Calculated properties

## amorphous SiO2 with 4.1 OH/nm², reaction O-[C4H12NSi]* + Ti(NMe2)4 → O-Ti(NMe2)3* + [C4H12NSi]NMe2 (Ti(NMe2)4 = tetrakis(dimethylamido)titanium) at a full inhibitor layer of bis(dimethylamino)dimethylsilane (bound by SiMe2(NMe2)2 + H* → SiC4H12N* + C2H7N; 2.1 per nm²), 1.45 nm² cell, gas at 10 Pa
transition-state theory on ωB97M-V//r2SCAN+rVV10 results
remark: not checked against measurements; an unconfirmed saddle; one patch of a glass that a learned potential made; the slab has a lower form; with estimated vibrations
log10 of the first-order rate constant for reaction of the adsorbed species, in s⁻¹, at 250 °C: -9.6